Simulation summary

DFT (r2SCAN) run on CoNiTe4 (cobalt nickel telluride) (space group P21/c) finished: average nearest-neighbor distance around Ni (CN = 6) = 2.643 angstrom, average nearest-neighbor distance around Co (CN = 6) = 2.585 angstrom